{"compound": "alpha-CV2 (001)", "system": "7.5 Å thick film", "method": "DFT (PBEsol)", "specific surface energy [J/m^2]": 3.6}
{"compound": "ScAlGe", "space_group": "I4/mmm", "system": "Zn substituting for Ge, 1 in 10", "method": "BEEF-vdW", "remark": "doubtful: it includes the strain energy of another functional's geometry", "energy of substitution [eV]": 0.5}
{"compound": "K5AuP2 (11-20)", "space_group": "#166", "system": "11.1 Å thick film", "method": "HISS+SOC", "electron affinity (EA) [eV]": 1.7}
{"compound": "HfTaSe2Te2", "space_group": "#8", "system": "two-dimensional (2D) nanosheet, 3L", "method": "rVV10", "remark": "doubtful", "work function φ [eV]": 4.6}
{"compound": "TeSe2", "system": "substitutional Bi on the Te site in a sheet, 1 out of 12", "method": "HSE06 hybrid DFT", "remark": "doubtful: the cells may differ in a second way, such as a distortion that only some of them made, so their differences needn't come from the stated change", "ionisation energy [eV]": 5.7}
{"compound": "RuCu", "system": "thin (11-20)-oriented layer, t ≈ 8 Å, outermost Ru atoms replaced with Ir", "method": "BEEF-vdW", "calculated electronic band gap [eV]": 0.0}
{"compound": "Ba2CuGa3Al4", "space_group": "P-4m2", "system": "neutral Ga vacancy (4-fold site), 30-atom cell", "method": "r2SCAN meta-GGA", "average outward relaxation of the first-neighbor shell around the defect [Å]": -0.188, "maximum host-atom displacement [Å]": 0.320}
{"compound": "CaPtP (11-20)", "space_group": "#187", "system": "22.1 Å thick film", "method": "r2SCAN meta-GGA", "density of states within about 0.2 eV of the Fermi energy [states/eV per atom]": 0.456}